Q: What does DFT-r2SCAN give for zinc-blende SiGe(110) surface (15.8 Å film with H-terminated surfaces) (remark: doubtful: it includes the strain energy of another functional's geometry)?
A: The surface energy relative to the bulk and H2 molecules is 0.232 J/m².

Task: estimate the DFT-PBE result for diamond-cubic Ge(001) surface (Fd-3m) (18.7 Å film with H-terminated surfaces).
Answer: surface energy relative to the bulk and H2 molecules 0.576 J/m²

Task: estimate the PET-OMat-S (machine-learned potential) result for diamond cubic Si(110) surface (Fd-3m) (5.8 Å film with H-terminated surfaces).
Answer: surface energy relative to the bulk and H2 molecules 0.077 J/m²